Compound & Symmetry & Case & Theory & Remark & Result \\
\hline
aluminum & - & point defect Nᵢ×, 36 atoms per supercell & GGA-PBEsol & - & average DOS within approximately ±0.4 eV of the Fermi level 0.402 states/eV per atom \\
Nb₄AlC₃ MAX phase & - & point defect Zn_Al, dopant: Zn, 25% & r²SCAN & doubtful: the average over energy may be far from the value at the Fermi level itself, and can even change the other way & average DOS within approximately ±0.4 eV of the Fermi level 0.277 states/eV per atom \\
NbWSe₂Te₂ & P3m1 & point defect As_Se (next to 3 Nb), dopant: As, 25% & r²SCAN & doubtful: the average over energy may be far from the value at the Fermi level itself, and can even change the other way & average DOS within approximately ±0.4 eV of the Fermi level 0.427 states/eV per atom \\
A15 trichromium silicide & - & - & GGA-PBEsol & - & average DOS within approximately ±0.4 eV of the Fermi level 0.707 states/eV per atom \\
Ta-Nb-Co-Al compound TaNbCoAl & F4̄3m & - & LAK & - & average DOS within approximately ±0.4 eV of the Fermi level 0.654 states/eV per atom; spin polarisation in the vicinity of the Fermi level -24.13 %; max. atomic spin moment ms 1.648 μB \\
GaAlNAs & P3m1 & point defect V_Ga× (4-fold site), 32 atoms per supercell & DFT-LDA & - & average DOS within approximately ±0.4 eV of the Fermi level 0.142 states/eV per atom \\
indium arsenide & R3̄m & point defect Cd_In, +0.8% biaxial strain in the (111) plane, 1/16 doping & LAK & doubtful: the k-mesh, or the interpolation on it, may be too coarse & average DOS within approximately ±0.4 eV of the Fermi level 0.480 states/eV per atom \\
Ru2Ni3PtAl6 & Cm & - & WC & - & average DOS within approximately ±0.4 eV of the Fermi level 0.397 states/eV per atom \\
Ni₈Ge₅Si₃ & Pm & - & r²SCAN & - & average DOS within approximately ±0.4 eV of the Fermi level 0.292 states/eV per atom \\
Ca-Zn-Cu compound CaZnCu₄ & Cmmm & - & revPBE & - & average DOS within approximately ±0.4 eV of the Fermi level 0.412 states/eV per atom \\
A15 Nb3Pb & Pm-3n & - & r²SCAN & doubtful: the average over energy may be far from the value at the Fermi level itself, and can even change the other way & average DOS within approximately ±0.4 eV of the Fermi level 0.980 states/eV per atom \\
CoNiSi₄ (cobalt nickel silicide) & R3̄m & - & vdW-DF-cx & - & average DOS within approximately ±0.4 eV of the Fermi level 0.186 states/eV per atom \\